DFT results

PuTb2Ca3N6 (space group C2/m) by r2SCAN → μ_Pu (excl. 4f moments) 2.39 μB
BaNd2CuO5 (space group P4/mbm) by r²SCAN+U → μ_Cu (excl. 4f moments) 0.63 μB
C12H18Dy2N2NiO20 (space group P-1) by r²SCAN+U+rVV10 → μ_Ni (excl. 4f moments) 1.69 μB
HoCrO4 (space group I4122) by r²SCAN+U → μ_Cr (excl. 4f moments) 0.80 μB
DyRh3B (space group Pm-3m) by r2SCAN → μ_Rh (excl. 4f moments) 0.18 μB
IrTm (space group Pm-3m) by r2SCAN → μ_Ir (excl. 4f moments) 0.08 μB
IrNdBa2O6 (space group Fm-3m) by r2SCAN → μ_Ir (excl. 4f moments) 0.87 μB, μ_O (excl. 4f moments) 0.12 μB
Co12TmB6 (space group R-3m) by r2SCAN → μ_Tm (excl. 4f moments) -0.09 μB, μ_B (excl. 4f moments) -0.06 μB
WCrPmO6 (space group P-31c) by r²SCAN+U → μ_Cr (excl. 4f moments) 2.43 μB
Fe2ErGe2 (space group I4/mmm) by r2SCAN → μ_Fe (excl. 4f moments) 2.75 μB, μ_Ge (excl. 4f moments) -0.05 μB
IrNd6Br10 (space group P-1) by r²SCAN+rVV10 → μ_Ir (excl. 4f moments) -0.04 μB
Ga2Co15Nd2 (space group R-3m) by r2SCAN → μ_Nd (excl. 4f moments) -0.22 μB, μ_Ga (excl. 4f moments) -0.04 μB
CrHoBr6 (space group C2) by r²SCAN+U+rVV10 → μ_Cr (excl. 4f moments) 2.91 μB
CuTbB5O10 (space group Ibam) by r²SCAN+U → μ_Cu (excl. 4f moments) 0.74 μB
Fe4TmGe2 (space group Pnnm) by r2SCAN → μ_Tm (excl. 4f moments) -0.10 μB, μ_Ge (excl. 4f moments) -0.05 μB
Mn2Nd5O12 (space group C2/m) by r²SCAN+U → μ_Mn (excl. 4f moments) 2.60 μB
Nd3VO4Se3 (space group Pm) by r2SCAN → μ_V (excl. 4f moments) 1.50 μB
ReHoSr2O6 (space group Fm-3m) by r2SCAN → μ_Re (excl. 4f moments) 0.91 μB, μ_O (excl. 4f moments) 0.03 μB
UDy2Cs3S6 (space group C2/m) by r²SCAN+rVV10 → μ_U (excl. 4f moments) 2.59 μB
TbGa (space group Cmcm) by r2SCAN → μ_Tb (excl. 4f moments) 0.09 μB
CsDyMnBr6 (space group P312) by r²SCAN+U+rVV10 → μ_Mn (excl. 4f moments) 4.57 μB
TcTb6O12 (space group R-3) by r2SCAN → μ_Tc (excl. 4f moments) 0.57 μB
MoErSr2O6 (space group P21/c) by r²SCAN+U → μ_Mo (excl. 4f moments) 0.54 μB
pyrochlore V2Dy2O7 by r²SCAN+U → μ_V (excl. 4f moments) 0.85 μB
PuNd2Ca3N6 (space group C2/m) by r2SCAN → μ_Pu (excl. 4f moments) 2.32 μB
Mn2Sm2RaO7 (space group I4/mmm) by r²SCAN+U → μ_Mn (excl. 4f moments) 3.49 μB
TmFe4Al8 (space group I4/mmm) by r2SCAN → μ_Tm (excl. 4f moments) -0.11 μB, μ_Fe (excl. 4f moments) 1.97 μB
Pr5GeSi2 (space group I4/mcm) by r2SCAN → μ_Ge (excl. 4f moments) -0.06 μB
Pm6NiSi2S14 (space group P3) by r2SCAN → μ_Ni (excl. 4f moments) 1.43 μB
Pu3DyNa4S8 (space group R-3m) by r2SCAN → μ_Pu (excl. 4f moments) 4.74 μB